Simulation summary

Compound; Space group; Case; Method; Remark; Result; measured
Ru10SiGe; C2/m; -; LAK; doubtful: it includes the strain energy of another functional's geometry; heat of formation 0.1 eV atom⁻¹; -
RbCuO; I4/mmm; -; DFT-r2SCAN; -; heat of formation -1.1 eV atom⁻¹; -
27R-SiC; R3m; +1.6% biaxial strain in the (0001) plane, other dimensions held; EDIP (force field); -; "E_strain 9.286 meV/atom; ⟨σ_∥⟩ (tension positive) 8.789 GPa"; -
RhAsS; P2_13; -; DFT-HSE06; -; computed energy band gap 2.0 eV; RhAsS (phase not stated): band gap = 1.2 eV